Computed values

formula, space group, system, method, mean atomic volume [Å3/atom]
In4AlNSb4, R3m, -, PET-OMat-S (machine-learned potential), 31.2
Ti₂CoTe₄, C2/m, -, PET-OMat-S (machine-learned potential), 22.8
Co₂Ir₃Mo, P6̄m2, -, r2SCAN meta-GGA, 13.6
Ni₂Co₄WMo, Cmmm, -, HSE06 hybrid DFT, 11.2
VTiCSi, P3̄m1, -2.4% uniaxial strain along [0001], DFT (PBEsol), 11.7
BiZnIn, Cm, -, DFT (PBEsol), 24.8
CuCo₂Si₂, R3m, -, DFT (PBEsol), 10.8
Ca₃BaS₄, Cmmm, -, HSE06 hybrid DFT, 25.6